GFN1-xTB (tight binding) run on MoSe2 (P-6m2) (remark: doubtful: it relaxed to a cell whose proportions differ from the given one's by over 8%) finished: hole eff. mass (directional harmonic avg.) = 1.559 m0 [experiment: MoSe2 (phase not stated): hole mass 0.67 m_e (monolayer, spin-resolved, lighter of two spin-split valence bands)]
LDA+U run on LuScCu2O2Se2 (P4mm), -4.5% uniaxial strain along [110] finished: hole eff. mass (directional harmonic avg.) = 0.439 m0, energy relative to the unstrained structure = 16.45 meV/atom, uniaxial normal stress (compression negative) = -8.084 GPa
r²SCAN run on Al5Sb3Se3 (Pmm2, orthorhombic), uniaxial [010] strain of +2.4% finished: hole eff. mass (directional harmonic avg.) = 0.287 m0, energy relative to the unstrained structure = 3.667 meV/atom, uniaxial normal stress (compression negative) = 1.707 GPa
BEEF-vdW run on BeCu2PbSe4 (Ama2, orthorhombic), +4.5% [010]/[001] shear strain finished: DOS within ~0.4 eV of EF = 0.428 states/eV per atom